Simulation summary

formula  space group  system  functional  remark  maximum zone-center phonon frequency (no LO-TO splitting) [cm-1]
Mo3W2Nb3  Immm  -  PBEsol  without LO-TO splitting  265
Fe5RhCu2  I4/mmm  -  MACE-MPA-0 (machine-learned potential)  without LO-TO splitting  272
Cs3RbBr4  Im-3m  on the lattice of Cs3RbCl4  PBEsol  without LO-TO splitting  118
Co5WCr2  Cmmm  -  HSE06  doubtful: the cell isn't fully relaxed; without LO-TO splitting  287